AgCu3Cl4 (space group C2/m, monoclinic) by r2SCAN meta-GGA → net magnetic moment μ 0.00 μ_B/atom
Nb2Rh6B (space group Fm-3m) by r2SCAN meta-GGA → net magnetic moment μ 0.00 μ_B/atom